DFT results

We ran r2SCAN (VASP, relaxed) on S for Ge in plane 2 (site 4, with 2 Ge and 2 Si as neighbours) at a contact of amorphous Ti0.50(Si,Ge)0.50 on Si0.5Ge0.5, wide sample 1 and found that its impurity segregation energy from the bulk is -1.99 eV, its change in electron barrier height (ΔΦB,n) is -0.224 eV and its volume change on adding the dopant is 2.82 Å³.

We ran PET-MAD (a learned potential) on a Σ9(221) Mo grain boundary with the atoms at the expanded site and the compressed site removed and found that its E_seg per defect is -1.38 eV, its γGB is 3.37 J m⁻² and its volume expansion per unit boundary area is 0.601 angstrom.

When O2 on a monolayer of Cu on Ru(0001), with oxygen at 1/2 ML is calculated with PET-MAD (a learned potential), the Ea for O2 dissociation is 0.00 eV and the reaction energy for dissociative O2 adsorption is -1.45 eV.

We ran HSE06 with spin–orbit coupling on Ga-doped a-Ti0.33(Si,Ge)0.67/Si0.5Ge0.5 contact sample 4 (dopant on Si site 2, plane 3, coordination: 1 Ge + 3 Si) and found that its impurity segregation energy from the bulk is -0.693 eV and its change in electron barrier height (ΔΦB,n) is 0.504 eV.

We ran a tunnelling model on r2SCAN (VASP, unrelaxed) on P for Si in plane 5 (site 3, with 1 Ge and 3 Si as neighbours) at a contact of amorphous Ti0.50(Si,Ge)0.50 on Si0.5Ge0.5, wide sample 3 and found that its common logarithm of the specific contact resistance ρc in Ω·cm² is -9.34.

We ran LDA (VASP, on a learned potential's structure) on a 2-fold supercell of the (10-12) ruthenium grain boundary with sulfur in interstice 2 and the host atom removed from the spacious site and found that its E_seg per defect is -1.74 eV and its γGB is 0.874 J m⁻².

When sample 14 of the contact of amorphous Ti0.50Si0.50 on silicon with Si replaced by Sb at plane 4, site 1 (4 Si neighbours) is calculated with r2SCAN (VASP, relaxed, k points: 4, spin orbit: False), the impurity segregation energy from the bulk is -0.361 eV, the change in electron barrier height (ΔΦB,n) is -0.442 eV and the volume change on adding the dopant is 4.64 Å³.

When sample 1 of the contact of amorphous Ti0.50Si0.50 on silicon with Si replaced by B at plane 5, site 2 (4 Si neighbours) is calculated with r2SCAN (VASP, relaxed, cutoff ev: 450), the impurity segregation energy from the bulk is -0.548 eV, the change in electron barrier height (ΔΦB,n) is 0.854 eV and the volume change on adding the dopant is -11.8 Å³.

We ran the mean of r2SCAN and BEEF-vdW on O/Re(0001) after exposure to 1000 L of O2 at 450 K (remark: a saddle wasn't confirmed) and found that its ΔE_ads for the last O atoms to adsorb is -3.14 eV and its mean ΔE_ads per adsorbed O atom is -3.35 eV.

We ran ωB97M-V (Psi4) on the N(NH2) insertion step at the H3Si–SiH3 bond and found that its energy barrier of the insertion reaction is 10.63 kJ/mol, its energy change of the reaction is -289.75 kJ/mol and its singlet–triplet splitting of the attacking species is 63.27 kJ/mol.

We ran PET-MAD (a learned potential) on O2 on O-precovered 1 ML W/Re(0001) (3/4 ML O, -3% strain) and found that its Ea for O2 dissociation is 0.00 eV and its reaction energy for dissociative O2 adsorption is -9.25 eV.

We ran r2SCAN (VASP, relaxed) on the selenium impurity occupying germanium site 11, surrounded by 4 Ti, in an amorphous Ti0.50(Si,Ge)0.50 film contacting Si0.5Ge0.5 (wide sample 9) and found that its impurity segregation energy from the bulk is -2.98 eV, its change in electron barrier height (ΔΦB,n) is 0.000914 eV and its volume change on adding the dopant is 1.77 Å³.

We ran kinetic Monte Carlo on BEEF-vdW (Quantum ESPRESSO) on O/Al(111) after exposure to 300 L of O2 at 600 K and found that its O adatom coverage is 1 ML.

We ran ωB97M-V (PySCF) on the insertion of SiHF into H3Sn-SbH2 and found that its dissociation energy of the complex back to reactants is 31.27 kJ/mol, its energy barrier of the insertion reaction is 15.74 kJ/mol and its energy change of the reaction is -161.71 kJ/mol.

We ran BEEF-vdW (VASP, free layers: 2, k points: 12, layers: 5) on a -2%-strained cobalt (0001) surface with adsorbed O atoms and found that its adsorption energy E_ads of O at 1/4 monolayer is -2.33 eV, its O adsorption energy (θ = 1/4 → 1/2 ML) is -1.45 eV, its adsorption energy of oxygen on increasing the coverage from 1/2 to 1 ML is -0.529 eV and its work function shift at 1/4 ML coverage is 0.77 eV.

We ran DFT-HSE06 on a single B atom moving along the O–Si⁴⁺–O linkage around site 10 (θ(Si–O–Si) = 137°, 121°) at the model B Si(001)–SiO2 interface and found that its net energy change on hopping is 0.863 eV and its migration energy barrier is 2.52 eV.

When oxygen adsorbed on a single atomic layer of nickel on cobalt (0001) is calculated with PET-MAD (a learned potential), the adsorption energy E_ads of O at 1/4 monolayer is -3.44 eV, the adsorption energy of oxygen on increasing the coverage from 1/2 to 1 ML is -0.591 eV and the out-of-plane O vibration frequency at 1/4 monolayer is 552 cm⁻¹.

We ran PET-MAD (a learned potential, grain ang: 18, relaxed ang: 14) on a Σ11(332) Cu GB with P inserted interstitially at position 1 and found that its E_seg per defect is -0.312 eV, its γGB is 0.59 J m⁻² and its volume expansion per unit boundary area is 0.585 angstrom.

We ran r2SCAN (our DFT code) on a +4%-strained nickel (111) surface with adsorbed O atoms and found that its adsorption energy E_ads of O at 1/4 monolayer is -2.59 eV and its work function shift at 1/4 ML coverage is 0.81 eV.

When P replacing Si in the amorphous layer at the Ni0.50Si0.50/Si interface (site 4, 6-fold Ni coordination, sample 2) is calculated with a tunnelling model on r2SCAN (VASP, relaxed, force limit: 0.01), the common logarithm of the specific contact resistance ρc in Ω·cm² is -9.13.

When S_Si at the a-Ti0.50Si0.50/Si interface (wide sample 1, layer 1, site 7, nearest neighbors: 4 Ti, 3 Si) is calculated with HSE06 with spin–orbit coupling, the impurity segregation energy from the bulk is -1.60 eV and the change in electron barrier height (ΔΦB,n) is 0.0124 eV.

When O adsorbed on the Cu/Zn/Cu(111) sandwich structure is calculated with r2SCAN (VASP, free layers: 2, k points: 12, layers: 4), the adsorption energy E_ads of O at 1/4 monolayer is -1.91 eV, the O adsorption energy (θ = 1/4 → 1/2 ML) is -0.485 eV, the adsorption energy of oxygen on increasing the coverage from 1/2 to 1 ML is 1.14 eV, the work function shift at 1/4 ML coverage is 0.65 eV and the out-of-plane O vibration frequency at 1/4 monolayer is 481 cm⁻¹.

We ran PET-MAD (a learned potential, grain ang: 18, relaxed ang: 13) on a Σ9(221) coincidence-site-lattice boundary in copper hosting oxygen in interstitial cavity no. 1 and found that its E_seg per defect is -0.842 eV and its volume expansion per unit boundary area is 0.438 angstrom.

When the Cu Σ7(123) GB with S interstitials at sites 1 and 2 is calculated with LDA (SIESTA, on a learned potential's structure, single-ζ), the specific grain boundary resistance is 1.208 fΩ m².

When O hopping along Si⁰-Si²⁺-NH(for O) at a Si(001)/SiO2 interface, model B (entry 10: Si-Si 2.33 Å, Si-O-Si 137°) at +2.0% strain with charge +1 is calculated with PET-MAD (a learned potential), the formation energy referenced to the atom in crystalline Si and the host in the same charge state is -1.06 eV and the net energy change on hopping is 4.10 eV.

When the insertion of BCl into H3Si-SiH3 is calculated with CCSD(T) (PySCF, jul-cc-pV(D+d)Z), the energy barrier of the insertion reaction is 84.96 kJ/mol, the energy change of the reaction is -196.60 kJ/mol and the singlet–triplet splitting of the attacking species is 244.62 kJ/mol.

When Sb hopping along Si³⁺-O-Si⁴⁺ at a thick rough Si(001)/SiO2 interface, model E (across 7: Si-O-Si 129°) is calculated with PET-MAD (a learned potential), the ΔEf referenced to the same atom in the Si crystal is 3.08 eV and the migration energy barrier is 0.738 eV.

When the O–As–O migration pathway of sodium around site 16 in As-doped amorphous SiO2 (As in place of Si⁴⁺, model D, Si–O–Si angles of 115° and 123°) is calculated with PET-MAD (a learned potential), the ΔEf referenced to the same atom in the Si crystal is -4.77 eV and the net energy change on hopping is 0.173 eV.

We ran PET-MAD (a learned potential) on the selenium diffusion step across site 2 (Si–O–Si = 117°) of amorphous SiO2 network model B, following Si(IV)–O–Al with Al substituted for Si(IV) and found that its net energy change on hopping is -0.597 eV and its migration energy barrier is 0.0542 eV.

We ran LDA (SIESTA, on a learned potential's structure, single-ζ) on a Σ11(113) grain boundary in Cu with its roomy atom taken out and its tight atom taken out, in a 2-fold cell and found that its specific grain boundary resistance is 0.06133 fΩ m².

When As diffusion via Si⁰–Si¹⁺–O at a thick SiO2/Si(001) interface (model G, entry 26, d(Si–Si) = 2.33 Å, ∠Si–O–Si = 137°) is calculated with DFT-HSE06, the ΔEf referenced to the same atom in the Si crystal is 2.77 eV, the net energy change on hopping is -0.765 eV and the migration energy barrier is 0.724 eV.

When the SiHCl insertion step at the H3Ge–OH bond is calculated with CCSD(T) at the basis limit, the dissociation energy of the complex back to reactants is 77.27 kJ/mol, the energy barrier of the insertion reaction is -46.21 kJ/mol and the energy change of the reaction is -282.41 kJ/mol.